Simulation summary

wet-etch step in which NH3 in water breaks the Ti-O bond of the TiO2 cluster model Ti(OH)3-OTi(OH)3, 3 additional explicit water molecules, 1 M etchant, pathway in which the metal first binds the incoming group by PBE0-D3(BJ)/SMD//B3LYP-D4 (remark: this method missed its lab check; includes the metal's uptake of water; the metal may hold too few waters; forms with a further bridge, which can be much lower, were left out) -> G(intermediate) − G(separated reactants) at 25 °C (bond intact, new non-aqua ligand on the metal) 15.0 kJ/mol, relative free energy of TS2 at 25 °C (Ti-O cleavage, separated reactants taken as zero) 50.9 kJ/mol, product-complex free energy at 25 °C, referenced to the free reactants 44.3 kJ/mol
aqueous cleavage of the Si-H bond of Si(OSiH3)3-H (a cluster model of silicon's native oxide) by water (helped by ethylenediamine), 3 extra explicit H2O, [etchant] = 1 M, associative pathway by ωB97M-V/SMD//B3LYP-D4 (remark: this method missed its lab check) -> G_rel of the intermediate (adduct, 25 °C, separated reactants as reference) 23.8 kJ/mol
breaking of the Si–O linkage by HF in water for phosphosilicate glass modeled as the Si(OH)3-OPO(OH)2 cluster, 3 extra explicit H2O, [etchant] = 1 M, associative pathway by PBE0-D3(BJ)/SMD//B3LYP-D4 (remark: this method missed its lab check) -> G_rel of the intermediate (adduct, 25 °C, separated reactants as reference) -24.8 kJ/mol
the aqueous cleavage of the V-O bond of VO(OH)2-OVO(OH)2 (a cluster model of V2O5) by F⁻, 3 further explicit waters, etchant at 1 mol/L, a path on which the metal first binds the new group by ωB97M-V/SMD//B3LYP-D4 (remark: this method missed its lab check; includes the metal's uptake of water; the metal may hold too few waters; forms with a further bridge, which can be much lower, were left out) -> G(intermediate) − G(separated reactants) at 25 °C (bond intact, new non-aqua ligand on the metal) -21.6 kJ/mol, product-complex free energy at 25 °C, referenced to the free reactants 2.7 kJ/mol
wet-etch step in which H3PO4 in water breaks the Si-O bond of the SiO2 cluster model Si(OH)2F-OSiH3, 3 extra explicit H2O, [etchant] = 1 M, associative pathway by DLPNO-CCSD(T)/CBS//B3LYP-D4 plus ωB97M-V/SMD solvation (remark: this method missed its lab check) -> G_rel of the intermediate (adduct, 25 °C, separated reactants as reference) 38.4 kJ/mol
oxidation of the Ga–P bond in the GaP cluster model Ga(OH)2(H2O)-PH2 by Cl2 in aqueous solution, microsolvated by 3 additional H2O, c(etchant) = 1 mol/L, oxidation in multiple steps by PBE0-D3(BJ)/SMD//B3LYP-D4 (remark: this method missed its lab check; includes the metal's uptake of water; the metal may hold too few waters) -> Gibbs energy of the intermediate relative to the separated reactants (with the bond whole and no new group other than water on the metal after the oxidant has split, 25 °C) -218.2 kJ/mol
the aqueous cleavage of the Si-O bond of Si(CH3)2-O in the ring Si(CH3)2O(SiH2O)3 (a cluster model of a low-k organosilicate) by acid hydrolysis with H3O⁺, 3 further explicit waters, etchant at 1 mol/L, associative path by LC-ωPBE-D3(BJ)/SMD//B3LYP-D4 (remark: this method missed its lab check; a structure keeps a stray imaginary mode; probably too high, as the hydronium must stay beside the bond) -> G_rel of the intermediate (adduct, 25 °C, separated reactants as reference) 101.3 kJ/mol
aqueous cleavage of the Si-O bond of Si(CH3)(OH)2-OSiH3 (a cluster model of a low-k organosilicate) by water (helped by F⁻), 3 extra explicit H2O, [etchant] = 1 M, associative pathway by ωB97M-V/SMD//B3LYP-D4 (remark: this method missed its lab check) -> G_rel of the intermediate (adduct, 25 °C, separated reactants as reference) 78.4 kJ/mol, Gibbs free energy of TS2 (Si–O bond cleavage with H transfer) relative to the separated reactants at 25 °C 85.8 kJ/mol
nucleophilic cleavage of the Si–Br bond in Si(SiH3)3–Br (a cluster model for Si following a halogen etch) by the F⁻ anion in aqueous media, 4 extra explicit H2O, [etchant] = 1 M, associative pathway by LC-ωPBE-D3(BJ)/SMD//B3LYP-D4 (remark: this method missed its lab check) -> G_rel of the intermediate (adduct, 25 °C, separated reactants as reference) -28.0 kJ/mol, product-complex free energy at 25 °C, referenced to the free reactants -35.1 kJ/mol